First-principles data

C14 Laves phase TiCr2, (10-10) face, slab thickness = 8.4 Å
functional: GGA-PBEsol
surface energy: 3.08 J/m2

orthorhombic MgZn2S2Se [Imm2], (100) face, slab thickness = 7.8 Å
functional: r²SCAN
surface energy: 0.50 J/m2

tetragonal TiMoN [I41md], (110) face, slab thickness = 7.4 Å
functional: GGA-PBEsol
surface energy: 2.99 J/m2

tetragonal IrNiSn4 [P4/mmm], (101) face, slab thickness = 7.2 Å
functional: HSE
remark: doubtful: it includes the strain energy of another functional's geometry
surface energy: 0.77 J/m2

monoclinic WTiSiGe3 [C2], (100) face, slab thickness = 4.2 Å
functional: PET-MAD-S 1.6 (machine-learned potential)
surface energy: 1.19 J/m2

hexagonal Ti6Ga2As [P-62m], (10-10) face, slab thickness = 12.1 Å
functional: r²SCAN
surface energy: 2.29 J/m2

tetragonal magnesium silicide [P4/nmm], (100) face, slab thickness = 8.3 Å
functional: sX-LDA
remark: doubtful: it includes the strain energy of another functional's geometry
surface energy: 0.77 J/m2

tetragonal Nb5S2 [I4/mmm], (110) face, slab thickness = 11.8 Å
functional: MACE-MPA-0 (machine-learned potential)
surface energy: 1.42 J/m2

tetragonal ordered Ba0.5Ca0.5Au [P4/mmm], (110) face, slab thickness = 10.6 Å
functional: r²SCAN
surface energy: 0.56 J/m2

tetragonal Na2CdSiSe4 [I-4], (100) face, slab thickness = 16.7 Å
functional: r²SCAN
remark: doubtful: it includes the strain energy of another functional's geometry
surface energy: 0.28 J/m2

tetragonal Ir2Rh [I4/mmm], (100) face, slab thickness = 6.7 Å
functional: GGA-PBEsol
surface energy: 3.18 J/m2

trigonal PdNi3GeSi [P3m1], (11-20) face, slab thickness = 7.9 Å
functional: HSEsol
remark: doubtful: it includes the strain energy of another functional's geometry
surface energy: 1.82 J/m2